Calculated properties

DFT-PBEsol run on TaRhNiCu (No. 119), (100)-oriented surface, 3.8-Å-thick slab finished: surface energy = 2.73 J/m²
DFT-PBEsol run on PtBiSe (No. 198), (001)-oriented surface, 6.4-Å-thick slab finished: surface energy = 0.56 J/m²
PET-OMAD-S (machine-learned potential) run on KInS (No. 63), (001)-oriented surface, 12.0-Å-thick slab finished: surface energy = 0.25 J/m²
DFT-r2SCAN run on honeycomb layered Na3SbCo2O6, (010)-oriented surface, 13.6-Å-thick slab (remark: doubtful: the reference from which the result counts may be unsound) finished: surface energy = 0.47 J/m²
HSE12 run on Zn2OS (I-42d), (110) surface, 5.2 Å film (remark: doubtful: it includes the strain energy of another functional's geometry) finished: surface energy = 0.63 J/m²
DFT-PBEsol run on Zr2ZnIn (No. 123), (110)-oriented surface, 8.6-Å-thick slab finished: surface energy = 1.55 J/m²
DFT-r2SCAN run on NiRhF6 (No. 149), (11-20)-oriented surface, 9.5-Å-thick slab (remark: doubtful: it includes the strain energy of another functional's geometry) finished: surface energy = 1.18 J/m²
DFT-PBEsol run on Y2Sc4Sn3O2 (No. 139), (101)-oriented surface, 12.8-Å-thick slab finished: surface energy = 1.24 J/m²
PET-OMat-S (machine-learned potential) run on VRh (No. 65), (100)-oriented surface, 17.3-Å-thick slab finished: surface energy = 2.60 J/m²
DFT-HSE06 run on Ag8Al (No. 139), (001)-oriented surface, 6.1-Å-thick slab (remark: doubtful: it includes the strain energy of another functional's geometry) finished: surface energy = 0.90 J/m²
PBEsol+U run on CuSnSbSe3 (No. 11), (001)-oriented surface, 8.7-Å-thick slab (remark: doubtful: it includes the strain energy of another functional's geometry) finished: surface energy = 0.22 J/m²
DFT-HSE06 run on ordered GaP0.75Sb0.25 (No. 8), (010)-oriented surface, 7.9-Å-thick slab finished: surface energy = 0.65 J/m²